Simulation summary

According to r²SCAN+rVV10, a film of cubic Si(111) on tetragonal Bi2O2Se(101) has a d_min (film–substrate) of 1.66 Å. According to HSE06+SOC, In0.875Al0.125P/MgS on In0.25Ga0.75As(110) (remark: this method failed a lab check: barrier for electrons) has a CBM of MgS relative to In0.875Al0.125P of 0.550 eV. At the r²SCAN+rVV10 with HSE06 band edges level, Pm-3m BaMoO3(100) on P21/c La2SiO5(10-1) (remark: this method failed a lab check: a barrier's change between two metals on one substrate) shows an n-type SBH of 2.48 eV and a p-type SBH of 3.77 eV. According to r²SCAN with HSE06 band edges, Y3Si5 on Cd2SeTe(110) (remark: this method failed a lab check: a barrier's change between two contacts on one III–V crystal; this method failed a lab check: a barrier's change between two nitrides or other such compounds on Si or Ge) has an n-type SBH of -0.375 eV and a p-type SBH of 1.47 eV. At the r²SCAN+rVV10 level, a film of orthorhombic perovskite SrNbO3(010) on tetragonal SrWO4(001) shows a d_min (film–substrate) of 1.91 Å and an interface dipole (ID) of 0.772 eV. At the r²SCAN level, Ti on Ge(001) shows an interface energy E_int of -1.01 J/m². According to r²SCAN+rVV10, a film of face-centered cubic Ag(100) on cubic Sc3InN(100) has an interfacial work of separation of 2.02 J/m², a d_min (film–substrate) of 2.60 Å and a Φ(Ag) − Φ(Sc3InN) of 0.896 eV. At the r²SCAN+rVV10 level, a film of hexagonal PtSb(10-10) on trigonal TiTe2(0001) shows an interfacial work of separation of 0.391 J/m², a d_min (film–substrate) of 3.25 Å and a Φ(PtSb) − Φ(TiTe2) of -0.388 eV. At the r²SCAN+rVV10 level, a film of cubic NaBr(100) on hexagonal Na3P(0001) shows an interfacial work of separation of 0.326 J/m², a d_min (film–substrate) of 2.80 Å and an interface dipole (ID) of 0.512 eV. According to r²SCAN+rVV10 with HSE06 band edges, a body-centered cubic K(110) contact on monoclinic TaON(100) (remark: this method failed a lab check: a barrier's change between two metals on one substrate) has an n-type SBH of 0.541 eV and a p-type SBH of 2.54 eV. According to r²SCAN+rVV10, a Sc(0001)/rock salt-structured KBr(001) stack has a film–substrate separation of 2.39 Å. At the r²SCAN+rVV10 level, a film of cubic Yb(111) on cubic BP(111)B (remark: this method failed a lab check: work of separation) shows an interfacial work of separation of 2.90 J/m². At the r²SCAN+rVV10 level, P-3m1 Ag2BaS2(0001) on P63/mmc Na3P(0001) shows an interfacial work of separation of 1.22 J/m², a d_min (film–substrate) of 2.48 Å and an interface dipole (ID) of 2.06 eV. According to r²SCAN+rVV10 with HSE06 band edges, Nowotny–Juza LiZnN(110) grown on cuprite Cu2O(110) has a VBM of LiZnN relative to Cu2O of 0.134 eV and a CBM of LiZnN relative to Cu2O of 0.0811 eV. At the r²SCAN+rVV10 with HSE06 band edges level, tetragonal TeO2(101) grown on tetragonal CaO2(001) shows a VBM of TeO2 relative to CaO2 of -0.874 eV and a CBM of TeO2 relative to CaO2 of -1.86 eV. At the r²SCAN+rVV10 level, a film of anti-ThCr2Si2-type Gd2BiO2(101) on tetragonal CaMoO4(001) (remark: this method failed a lab check: work of separation) shows an interfacial work of separation of 0.975 J/m². At the r²SCAN+rVV10 level, a film of hexagonal WN(10-10) on antiferroelectric PbZrO3(001) (remark: this method failed a lab check: work of separation) shows an interfacial work of separation of 2.09 J/m². According to r²SCAN+rVV10, a film of cubic HfN(100) on TiO2(100) (P4_2/mnm) (remark: this method failed a lab check: work of separation) has an interfacial work of separation of 1.92 J/m². At the r²SCAN+rVV10 level, a film of hexagonal MnTe(10-12) on brownmillerite Ca2Al2O5(110) shows an interfacial work of separation of 1.05 J/m², a d_min (film–substrate) of 1.92 Å and an interface dipole (ID) of 0.969 eV. According to r²SCAN+rVV10 with HSE06 band edges, P63mc BeO(10-10) on R-3m KLuS2(10-14) has a VBM of BeO relative to KLuS2 of -2.29 eV and a CBM of BeO relative to KLuS2 of 4.02 eV. According to r²SCAN+rVV10, Pnma SrZnO2(001) on R-3m KTbS2(0001), fit 2 has an interfacial work of separation of 0.331 J/m², a d_min (film–substrate) of 2.67 Å and an interface dipole (ID) of 0.598 eV. According to r²SCAN+rVV10, a film of face-centered cubic Au(111) on tetragonal CsN3(100) (remark: this method failed a lab check: work of separation) has an interfacial work of separation of 0.429 J/m². According to r²SCAN+rVV10, a Ti(0001)/rock salt-structured MgO(001) stack has a film–substrate separation of 2.18 Å. At the HSE06+SOC level, the GaAs1−xSbx (x = 0.375)–AlAs1−xSbx (x = 0.375) heterointerface, (110) orientation, at the in-plane lattice constant of InP shows a CBM of AlAs0.625Sb0.375 relative to GaAs0.625Sb0.375 of 0.512 eV, a VBM of GaAs0.625Sb0.375 relative to AlAs0.625Sb0.375 of 0.467 eV, a theoretical bandgap of GaAs0.625Sb0.375 of 0.589 eV and a theoretical bandgap of AlAs0.625Sb0.375 of 1.57 eV. At the DD-r²SCANH with spin-orbit coupling level, huttonite (ThSiO4) shows a theoretical E_g of 8.28 eV. According to r²SCAN with HSE06 band edges, IrSi on InAs(110) (remark: this method failed a lab check: a barrier's change between two contacts on one III–V crystal; this method failed a lab check: a barrier's change between two nitrides or other such compounds on Si or Ge) has an n-type SBH of -0.592 eV and a p-type SBH of 0.842 eV. At the r²SCAN+rVV10 level, GaS monolayer/Tl(0001) shows a W_ad (unrelaxed) of 0.331 J/m², a vertical separation d_z at the interface of 3.18 Å, a work function Φ of the contact of 3.62 eV and a vacuum level with the sheet relative to that without it of 0.238 eV. According to r²SCAN+rVV10 with HSE06 band edges, cubic BaSnO3(100) grown on cubic MgAl2O4(100) has a VBM of BaSnO3 relative to MgAl2O4 of 1.15 eV and a CBM of BaSnO3 relative to MgAl2O4 of -3.53 eV. According to r²SCAN+rVV10 with HSE06 band edges, arsenene monolayer/Rh(100) (remark: the sheet didn't stay whole; this method failed a lab check: a barrier's change between two contacts, against spectra) has an n-type SBH of 0.961 eV and a p-type SBH of 1.14 eV. At the r²SCAN level, ZnInAsTe (space group R3m) shows a magnetic moment per atom of 0.00 μ_B/atom. According to r²SCAN+rVV10, a film of hexagonal TaSi2(10-10) on fcc Cu(111), lattice match 3 has an interfacial work of separation of 3.06 J/m², a d_min (film–substrate) of 2.33 Å and a Φ(TaSi2) − Φ(Cu) of -1.17 eV. According to r²SCAN+rVV10, a film of hexagonal TaSi2(10-10) on tetragonal Nb4O5(100) has an interfacial work of separation of 4.39 J/m², a d_min (film–substrate) of 1.99 Å and a Φ(TaSi2) − Φ(Nb4O5) of -0.374 eV.